Simulation summary

titanium manganese silicide Ti₂MnSi₂ in P4/mbm by r2SCAN+SOC => anisotropy constant K 0.35 MJ/m³, magnetocrystalline energy 0.16 meV per magnetic atom, μ₀H_K 2.5 T, κ (magnetic hardness) 1.90, upper bound on (BH)_max 24 kJ/m³, magnetization due to electron spin 0.35 T
Hf-W-Pd compound Hf₂WPd in P4/mmm by r2SCAN meta-GGA => calculated bandgap energy 0.00 eV
HfVBr6 in P-31m by r2SCAN+U+rVV10 => effective mass of electrons in the (001) plane 9.7 m_0, electron effective mass along c 0.65 m_0
C₈H₈AgF₃N₄O₃S in P-1 by r2SCAN+rVV10 => number of 4d electrons per silver atom in filled states 9.8, silver 4d band centre (filled states only, valence band top at zero) -1.86 eV, number of 2p electrons per carbon atom in filled states 2.4, carbon 2p band centre (filled states only, valence band top at zero) -5.81 eV, number of 2p electrons per oxygen atom in filled states 4.8, oxygen 2p band centre (filled states only, valence band top at zero) -3.67 eV